First-principles data

LAK ΔSCF on r²SCAN geometries run on In2O3 with an amorphous structure, In atom (with a share of the trapped electrons; neighbours O at 2.07, 2.10, 2.17 and 2.27 Å; nearest metal In at 2.78 Å; 2.5 Å from the defect) at interstitial H (charge -1; as a hydroxyl; nearest metals In at 2.5 Å, In at 2.6 Å, In at 2.7 Å, In at 2.9 Å and In at 3.0 Å) (remark: not checked against measurements; a learned potential made the glass; it may ionize in a larger cell; metals trap two of the electrons, and in HSE06 such forms are almost never as stable as charge +1; without the cell's charged background, about 0.2 eV higher per unit of positive charge) finished: core-level In 3d binding-energy shift (relative to its element's mean in the defect-free film) = -0.32 eV